Ca$_5$Hg$_3$ [I4/mcm], r2SCAN structure
functional: LAK
product ρλ of resistivity and mean free path (constant mean free path, along a): 23.4 ×10⁻¹⁶ Ω m²
product ρλ of resistivity and mean free path (constant mean free path, along c): 17.6 ×10⁻¹⁶ Ω m²
product ρλ of resistivity and mean free path (constant mean free path, from the conductivity's mean over directions): 21.0 ×10⁻¹⁶ Ω m²

Pt3Bi2S2 [I213], r2SCAN structure
functional: HSE06
product ρλ of resistivity and mean free path (constant mean free path): 36.6 ×10⁻¹⁶ Ω m²

antiperovskite La3AlN [Pm-3m], r2SCAN structure
functional: r2SCAN + spin-orbit coupling
remark: without dispersion, so weakly bound layers or chains may lie too far apart
product ρλ of resistivity and mean free path (constant mean free path): 22.9 ×10⁻¹⁶ Ω m²

hcp Cs, r2SCAN structure
functional: LAK
product ρλ of resistivity and mean free path (constant mean free path, along a): 32.0 ×10⁻¹⁶ Ω m²
product ρλ of resistivity and mean free path (constant mean free path, along c): 31.7 ×10⁻¹⁶ Ω m²
product ρλ of resistivity and mean free path (constant mean free path, from the conductivity's mean over directions): 31.9 ×10⁻¹⁶ Ω m²

LaIrIn5 [P4/mmm], r2SCAN structure
functional: HSE06
product ρλ of resistivity and mean free path (constant mean free path, along a): 17.0 ×10⁻¹⁶ Ω m²
product ρλ of resistivity and mean free path (constant mean free path, along c): 26.2 ×10⁻¹⁶ Ω m²
product ρλ of resistivity and mean free path (constant mean free path, from the conductivity's mean over directions): 19.2 ×10⁻¹⁶ Ω m²

Bi$_5$Cu$_4$S$_{10}$ [C2/m], r2SCAN structure, axes b < c < a
functional: LAK
product ρλ of resistivity and mean free path (constant mean free path, from the conductivity's mean over directions): 65.5 ×10⁻¹⁶ Ω m²

CrB-type SiZr
functional: RPBE
remark: not checked against measurements
product ρλ of resistivity and mean free path (constant mean free path, along a): 26.8 ×10⁻¹⁶ Ω m²
product ρλ of resistivity and mean free path (constant mean free path, along b): 24.1 ×10⁻¹⁶ Ω m²
product ρλ of resistivity and mean free path (constant mean free path, along c): 21.3 ×10⁻¹⁶ Ω m²
product ρλ of resistivity and mean free path (constant mean free path, averaged over directions): 23.8 ×10⁻¹⁶ Ω m²

LaTe$_2$ [Pma2], r2SCAN structure, axes b < a < c
functional: PBEsol
remark: without dispersion, so weakly bound layers or chains may lie too far apart
product ρλ of resistivity and mean free path (constant mean free path, along a): 75.4 ×10⁻¹⁶ Ω m²
product ρλ of resistivity and mean free path (constant mean free path, along b): 134 ×10⁻¹⁶ Ω m²
product ρλ of resistivity and mean free path (constant mean free path, along c): 708 ×10⁻¹⁶ Ω m²
product ρλ of resistivity and mean free path (constant mean free path, from the conductivity's mean over directions): 135 ×10⁻¹⁶ Ω m²

D024 HfPd3 [P63/mmc], r2SCAN structure
functional: HSE06
product ρλ of resistivity and mean free path (constant mean free path, along a): 45.1 ×10⁻¹⁶ Ω m²
product ρλ of resistivity and mean free path (constant mean free path, along c): 27.0 ×10⁻¹⁶ Ω m²
product ρλ of resistivity and mean free path (constant mean free path, from the conductivity's mean over directions): 36.9 ×10⁻¹⁶ Ω m²

RhSiTa [Pnma], r2SCAN structure, axes b < a < c
functional: r2SCAN + spin-orbit coupling
product ρλ of resistivity and mean free path (constant mean free path, along a): 63.2 ×10⁻¹⁶ Ω m²
product ρλ of resistivity and mean free path (constant mean free path, along b): 45.2 ×10⁻¹⁶ Ω m²
product ρλ of resistivity and mean free path (constant mean free path, along c): 65.4 ×10⁻¹⁶ Ω m²
product ρλ of resistivity and mean free path (constant mean free path, from the conductivity's mean over directions): 56.3 ×10⁻¹⁶ Ω m²

TiNiSi-type LaPtSn, r2SCAN structure, axes b < a < c
functional: LAK
product ρλ of resistivity and mean free path (constant mean free path, along a): 31.4 ×10⁻¹⁶ Ω m²
product ρλ of resistivity and mean free path (constant mean free path, along b): 13.1 ×10⁻¹⁶ Ω m²
product ρλ of resistivity and mean free path (constant mean free path, along c): 29.2 ×10⁻¹⁶ Ω m²
product ρλ of resistivity and mean free path (constant mean free path, from the conductivity's mean over directions): 21.1 ×10⁻¹⁶ Ω m²

Ba$_2$NaO [Cmme], r2SCAN structure, axes a < c < b
functional: PBEsol
remark: without dispersion, so weakly bound layers or chains may lie too far apart
product ρλ of resistivity and mean free path (constant mean free path, along a): 41.0 ×10⁻¹⁶ Ω m²
product ρλ of resistivity and mean free path (constant mean free path, along b): 32.8 ×10⁻¹⁶ Ω m²
product ρλ of resistivity and mean free path (constant mean free path, along c): 48.9 ×10⁻¹⁶ Ω m²
product ρλ of resistivity and mean free path (constant mean free path, from the conductivity's mean over directions): 39.9 ×10⁻¹⁶ Ω m²

Al$_3$Os$_2$ [I4/mmm]
functional: TASK
remark: not checked against measurements
product ρλ of resistivity and mean free path (constant mean free path, along a): 12.3 ×10⁻¹⁶ Ω m²
product ρλ of resistivity and mean free path (constant mean free path, along c): 44.0 ×10⁻¹⁶ Ω m²
product ρλ of resistivity and mean free path (constant mean free path, averaged over directions): 16.2 ×10⁻¹⁶ Ω m²

CuMg$_2$ [Fddd], r2SCAN structure, axes a < b < c
functional: LAK
product ρλ of resistivity and mean free path (constant mean free path, along a): 12.2 ×10⁻¹⁶ Ω m²
product ρλ of resistivity and mean free path (constant mean free path, along b): 14.4 ×10⁻¹⁶ Ω m²
product ρλ of resistivity and mean free path (constant mean free path, along c): 17.6 ×10⁻¹⁶ Ω m²
product ρλ of resistivity and mean free path (constant mean free path, from the conductivity's mean over directions): 14.4 ×10⁻¹⁶ Ω m²

RuTaTe$_4$ [Pmn2$_1$], r2SCAN structure, axes a < b < c
functional: r2SCAN + spin-orbit coupling
remark: without dispersion, so weakly bound layers or chains may lie too far apart
product ρλ of resistivity and mean free path (constant mean free path, along a): 22.6 ×10⁻¹⁶ Ω m²
product ρλ of resistivity and mean free path (constant mean free path, along b): 140 ×10⁻¹⁶ Ω m²
product ρλ of resistivity and mean free path (constant mean free path, along c): 249 ×10⁻¹⁶ Ω m²
product ρλ of resistivity and mean free path (constant mean free path, from the conductivity's mean over directions): 54.2 ×10⁻¹⁶ Ω m²

C14 Be$_2$Re
functional: RPBE
remark: not checked against measurements
product ρλ of resistivity and mean free path (constant mean free path, along a): 11.2 ×10⁻¹⁶ Ω m²
product ρλ of resistivity and mean free path (constant mean free path, along c): 7.65 ×10⁻¹⁶ Ω m²
product ρλ of resistivity and mean free path (constant mean free path, averaged over directions): 9.70 ×10⁻¹⁶ Ω m²

CaZnGe [P63/mmc], r2SCAN structure
functional: LAK
remark: its Fermi surface is small, so slight doping could change this greatly
product ρλ of resistivity and mean free path (constant mean free path, along a): 173 ×10⁻¹⁶ Ω m²
product ρλ of resistivity and mean free path (constant mean free path, along c): 174 ×10⁻¹⁶ Ω m²
product ρλ of resistivity and mean free path (constant mean free path, from the conductivity's mean over directions): 173 ×10⁻¹⁶ Ω m²

Sr3Al2Sn2 [Immm], r2SCAN structure, axes a < b < c
functional: PBEsol
product ρλ of resistivity and mean free path (constant mean free path, along a): 26.8 ×10⁻¹⁶ Ω m²
product ρλ of resistivity and mean free path (constant mean free path, along b): 38.5 ×10⁻¹⁶ Ω m²
product ρλ of resistivity and mean free path (constant mean free path, along c): 236 ×10⁻¹⁶ Ω m²
product ρλ of resistivity and mean free path (constant mean free path, from the conductivity's mean over directions): 44.4 ×10⁻¹⁶ Ω m²

Ge$_3$I$_5$La$_6$ [C2/m], r2SCAN structure, axes b < c < a
functional: r²SCAN
remark: without dispersion, so weakly bound layers or chains may lie too far apart
product ρλ of resistivity and mean free path (constant mean free path, from the conductivity's mean over directions): 72.5 ×10⁻¹⁶ Ω m²

Cu$_2$LiSn [P6$_3$/mmc], r2SCAN structure
functional: PBEsol
product ρλ of resistivity and mean free path (constant mean free path, along a): 13.7 ×10⁻¹⁶ Ω m²
product ρλ of resistivity and mean free path (constant mean free path, along c): 12.6 ×10⁻¹⁶ Ω m²
product ρλ of resistivity and mean free path (constant mean free path, from the conductivity's mean over directions): 13.4 ×10⁻¹⁶ Ω m²

CdZr [P4/nmm], r2SCAN structure
functional: r2SCAN + spin-orbit coupling
product ρλ of resistivity and mean free path (constant mean free path, along a): 11.2 ×10⁻¹⁶ Ω m²
product ρλ of resistivity and mean free path (constant mean free path, along c): 22.0 ×10⁻¹⁶ Ω m²
product ρλ of resistivity and mean free path (constant mean free path, from the conductivity's mean over directions): 13.4 ×10⁻¹⁶ Ω m²

Al$_2$Ba [Fd-3m], r2SCAN structure
functional: PBEsol
product ρλ of resistivity and mean free path (constant mean free path): 14.6 ×10⁻¹⁶ Ω m²

ScCu2 [I4/mmm], r2SCAN structure
functional: LAK
product ρλ of resistivity and mean free path (constant mean free path, along a): 13.5 ×10⁻¹⁶ Ω m²
product ρλ of resistivity and mean free path (constant mean free path, along c): 16.5 ×10⁻¹⁶ Ω m²
product ρλ of resistivity and mean free path (constant mean free path, from the conductivity's mean over directions): 14.3 ×10⁻¹⁶ Ω m²

RbAgF3 [I4/mcm], r2SCAN structure
functional: r²SCAN
product ρλ of resistivity and mean free path (constant mean free path, along a): 43.1 ×10⁻¹⁶ Ω m²
product ρλ of resistivity and mean free path (constant mean free path, along c): 22.8 ×10⁻¹⁶ Ω m²
product ρλ of resistivity and mean free path (constant mean free path, from the conductivity's mean over directions): 33.2 ×10⁻¹⁶ Ω m²

Pd$_3$Se$_2$Tl$_2$ [R-3m], r2SCAN structure
functional: HSE06
product ρλ of resistivity and mean free path (constant mean free path, along a): 23.4 ×10⁻¹⁶ Ω m²
product ρλ of resistivity and mean free path (constant mean free path, along c): 27.2 ×10⁻¹⁶ Ω m²
product ρλ of resistivity and mean free path (constant mean free path, from the conductivity's mean over directions): 24.5 ×10⁻¹⁶ Ω m²

CsHg [P-1], r2SCAN structure, axes a < b < c
functional: LAK
product ρλ of resistivity and mean free path (constant mean free path, from the conductivity's mean over directions): 44.8 ×10⁻¹⁶ Ω m²

LaNiSi [I4$_1$md], r2SCAN structure
functional: LAK
product ρλ of resistivity and mean free path (constant mean free path, along a): 17.3 ×10⁻¹⁶ Ω m²
product ρλ of resistivity and mean free path (constant mean free path, along c): 31.4 ×10⁻¹⁶ Ω m²
product ρλ of resistivity and mean free path (constant mean free path, from the conductivity's mean over directions): 20.4 ×10⁻¹⁶ Ω m²

tetragonal WSi2 [I4/mmm]
functional: r2SCAN + spin-orbit coupling
remark: not checked against measurements
product ρλ of resistivity and mean free path (constant mean free path, along a): 57.6 ×10⁻¹⁶ Ω m²
product ρλ of resistivity and mean free path (constant mean free path, along c): 45.6 ×10⁻¹⁶ Ω m²
product ρλ of resistivity and mean free path (constant mean free path, averaged over directions): 52.9 ×10⁻¹⁶ Ω m²

LuAlB4 [Pbam], r2SCAN structure, axes c < a < b
functional: LAK
product ρλ of resistivity and mean free path (constant mean free path, along a): 32.8 ×10⁻¹⁶ Ω m²
product ρλ of resistivity and mean free path (constant mean free path, along b): 32.5 ×10⁻¹⁶ Ω m²
product ρλ of resistivity and mean free path (constant mean free path, along c): 13.5 ×10⁻¹⁶ Ω m²
product ρλ of resistivity and mean free path (constant mean free path, from the conductivity's mean over directions): 22.2 ×10⁻¹⁶ Ω m²

delta-Ni$_2$Si
functional: LAK
remark: not checked against measurements
product ρλ of resistivity and mean free path (constant mean free path, along a): 10.8 ×10⁻¹⁶ Ω m²
product ρλ of resistivity and mean free path (constant mean free path, along b): 11.8 ×10⁻¹⁶ Ω m²
product ρλ of resistivity and mean free path (constant mean free path, along c): 12.5 ×10⁻¹⁶ Ω m²
product ρλ of resistivity and mean free path (constant mean free path, averaged over directions): 11.7 ×10⁻¹⁶ Ω m²

CuGe$_6$Y$_2$ [Amm2], r2SCAN structure, axes b < a < c
functional: r2SCAN + spin-orbit coupling
product ρλ of resistivity and mean free path (constant mean free path, along a): 22.0 ×10⁻¹⁶ Ω m²
product ρλ of resistivity and mean free path (constant mean free path, along b): 20.5 ×10⁻¹⁶ Ω m²
product ρλ of resistivity and mean free path (constant mean free path, along c): 37.1 ×10⁻¹⁶ Ω m²
product ρλ of resistivity and mean free path (constant mean free path, from the conductivity's mean over directions): 24.8 ×10⁻¹⁶ Ω m²

Ba$_2$Nb$_5$O$_9$ [P4/mmm], r2SCAN structure
functional: r²SCAN
product ρλ of resistivity and mean free path (constant mean free path, along a): 21.5 ×10⁻¹⁶ Ω m²
product ρλ of resistivity and mean free path (constant mean free path, along c): 164 ×10⁻¹⁶ Ω m²
product ρλ of resistivity and mean free path (constant mean free path, from the conductivity's mean over directions): 30.3 ×10⁻¹⁶ Ω m²